## V2B (space group I4/mcm, #140)
r2SCAN results
number of electrons in occupied 3d states per V atom: 3.9
barycentre of the filled part of the V 3d band referenced to the Fermi energy: -1.95 eV
number of electrons in occupied 2p states per B atom: 2.7
barycentre of the filled part of the B 2p band referenced to the Fermi energy: -3.44 eV

## Fe2Co4Ga2C (space group I4/mmm, #139)
r2SCAN results
first-neighbor distance r(Co–C): 1.90 Å
first-neighbor distance r(Fe–C): 1.94 Å
first-neighbor distance r(Co–Ga): 2.55 Å

## Ag2Zn2Al3 (space group C2/m, #12)
r2SCAN results
λ_dip (reflectance): 700 nm
reflectivity at the dip wavelength: 73 %

## SbCl4F (space group I-4, #82)
r2SCAN+rVV10 results
effective mass of electrons: 0.68 m_0

## La6SnGe2Te3 (space group C2/m, #12)
r2SCAN+rVV10 results
first-neighbor distance r(La–Ge): 3.08 Å
first-neighbor distance r(La–Sn): 3.19 Å
first-neighbor distance r(La–Te): 3.26 Å

## FePdIrO6 (space group P-31c)
r2SCAN+U results
magnetization M: 0.33 μ_B/atom

## C32H34N4O10 (space group P-1, #2)
r2SCAN+rVV10 results
effective mass of electrons: 12.00 m_0

## Zr6Ru5Al7 (space group P63/mcm)
r2SCAN results
average volume of zirconium atoms by Bader partitioning: 15.0 Å^3
average volume of ruthenium atoms by Bader partitioning: 28.9 Å^3
average volume of aluminum atoms by Bader partitioning: 9.5 Å^3

## CdUTiO6 (space group P-31c)
HSE06 results
calculated minimum direct band gap: 3.84 eV
calculated Eg^SOC: 3.54 eV
calculated spin-orbit-corrected direct band-gap energy: 3.62 eV

## LiSr3In2 (space group P-3m1, #164)
r2SCAN results
bare plasma frequency ωpl: 2.27 eV
r.m.s. Fermi speed: 3.66 ×10⁵ m/s
product of resistivity and mean free path: 38.1 ×10⁻¹⁶ Ω m²
ħω_p,min: 2.18 eV
max. plasma freq.: 2.32 eV
best-axis ρλ: 36.2 ×10⁻¹⁶ Ω m²

## ZrNi2As (space group P6_3/mmc, #194)
r2SCAN results
shear elastic modulus: 71.6 GPa
elastic modulus: 189 GPa
Poisson's ratio σ: 0.32
volumetric mass density: 8.28 g/cm^3
inverse volume compressibility: 174 GPa
universal anisotropy factor AU: 0.17

## C11H13CuN5O4 (space group P-1, #2)
r2SCAN+rVV10 shifted to the HSE06 gap results
n at 589 nm along the indicatrix axis 41° from the crystallographic c axis: 1.58
n at 589 nm along the indicatrix axis 54° from the crystallographic c axis: 1.81
principal refractive index at 589 nm (32° from a): 1.85

## MgZn2-type YbRu2
r2SCAN results
remark: One compound that might be among its lowest competing phases, Yb7Ru3 (structure by analogy, space group Pnma, with 40 atoms in its primitive cell), went uncalculated, so the energy above the hull may be too low
energy above hull (E_hull): 0.0 meV atom⁻¹

## Ni2RhPt3 (space group Cmmm, #65)
r2SCAN results
density of states at the Fermi level: 1.04 per eV per atom

## PaVI6 (space group P-31m, #162)
HSE06 results
calculated electronic band gap: 2.43 eV

## Pt3In7 (space group Im-3m, #229)
r2SCAN results
⟨q_Bader⟩(Pt): -1.26 e
⟨q_Bader⟩(In): 0.54 e